{"formula": "non-crystalline InGaZnO4 formed by cooling at 3 kelvin per picosecond", "case": "O atom (bonded to 2 In, 1 Ga and 1 Zn; to 2 In and 1 Zn without the defect; 2.82 Å from the defect) at an O vacancy holding two H (charge +2; as one H on metal and a hydroxyl; the missing O was bonded to 3 In and 1 Zn; nearest metals In at 2.1 Å, In at 2.1 Å, In at 2.6 Å, Zn at 2.7 Å and Ga at 3.2 Å)", "xc": "r²SCAN", "remark": "such values missed their lab check; a learned potential made the glass", "C_Q(¹⁷O) [MHz]": -3.46, "quadrupolar asymmetry parameter ηQ": 0.72}